## Si2CN4 [Aea2], antimony dopant on a silicon site (Sb_Si)
DFT (r2SCAN) results
remark: this charge state isn't settled
d_min(Sb–N), q = -3: 2.04 Å
off-center displacement of Sb (charge state -3): 0.93 Å

## GaAl7N8 [Cm], antimony dopant on a gallium site (Sb_Ga), ordered alloy
DD-RSH-CAM results
d_min(Sb–N), q = +2: 1.95 Å
off-center displacement of Sb (charge state +2): 0.01 Å
d_min(Sb–N), q = 0: 2.04 Å
off-center displacement of Sb (charge state 0): 0.02 Å
d_min(Sb–N), q = -1: 2.09 Å
off-center displacement of Sb (charge state -1): 0.24 Å

## InAl7N8 [Cm], antimony dopant on an indium site (Sb_In), ordered alloy
DD-RSH-CAM results
d_min(Sb–N), q = -1: 2.07 Å
off-center displacement of Sb (charge state -1): 0.22 Å